When the initial uptake of trichloro(cyclopentadienyl)hafnium with no inhibitor on Cu(111) (clean) vs. a-Ta2O5 (4.7 OH nm⁻²) (10 Pa precursor partial pressure) is calculated with transition-state theory on rev-vdW-DF2//r2SCAN+rVV10 (no better than guessing on published processes) (remark: this method missed its lab check on sticking probabilities; first steps on ideal surfaces, not a film's selectivity; one patch of a glass that a learned potential made; the limits are for a further step that takes 1 s or no time; the slab has a lower form; this approach missed its lab check on selectivity), the lower limit of log_10[R_uptake(Cu(111))/R_uptake(Ta2O5)] at 150 °C is -9.6, the lower limit of log_10[R_uptake(Cu(111))/R_uptake(Ta2O5)] at 250 °C is -11.2, the lower limit of log_10[R_uptake(Cu(111))/R_uptake(Ta2O5)] at 350 °C is -12.2, the log10(uptake rate on Cu(111) / uptake rate on Ta2O5) at 150 °C, upper limit is -0.1, the log10(uptake rate on Cu(111) / uptake rate on Ta2O5) at 250 °C, upper limit is -0.6 and the log10(uptake rate on Cu(111) / uptake rate on Ta2O5) at 350 °C, upper limit is -1.2.